r2SCAN molecular dynamics predicts that the recoil ejection of GeH from the surface of (2×1)-reconstructed Si₀.₅Ge₀.₅(100) surface with every dimer atom capped by a single H (kick 50° from the outward normal at a random open azimuth to the group GeH as a whole, which has 2 Ge-Ge and 1 Ge-Si bonds to the surface and whose Ge lies 1.45 Å below the highest atom, 1.22 nm² cell at 0 K) (remark: not checked against measurements; it passes close to another atom; a weaker kick sends it skimming sideways, and might free it in the end) has a recoil energy threshold of 8.80 eV and a ratio of threshold recoil energy to frozen-atom removal energy of 1.46.
r2SCAN molecular dynamics gives the recoil ejection of N from the surface of O/TiN(100) at a coverage of 8.4 atoms/nm² on the initially bare surface (kick along the outward normal to the N atom, which has 3 N-Ti bonds to the surface and lies 2.26 Å below the highest atom, 0.71 nm² cell at 0 K) (remark: not checked against measurements) a recoil energy threshold of 9.86 eV and a ratio of threshold recoil energy to frozen-atom removal energy of 1.33.